Calculations on a Nb(Hf) center in Cu2HfSe3 [C2/m, No. 12] with r2SCAN with HSE06 band edges yield a luminescence band width at 300 K for capture of an electron by the defect with charge +1 of 0.21 eV.
With r2SCAN with HSE06 band edges, we obtain for Zn vacancy in Zn2GaO2N [Cmc21] a photoluminescence linewidth at 300 K for recombination of a valence-band hole with the defect in charge state -2 of 0.50 eV.
With r2SCAN with HSE06 band edges, we obtain for a Sm(Sr) center in SrWO4 [P4/nbm, No. 125] (remark: further charges may be stable) a photoluminescence linewidth at 300 K for recombination of a valence-band hole with the defect in charge state 0 of 0.71 eV.
Calculations on a Vac(Sr) center in Sr2(CN2)Cl2 [C2/m, No. 12] with r2SCAN with HSE06 band edges yield a luminescence band width at 300 K for capture of an electron by the defect with charge -1 of 0.60 eV.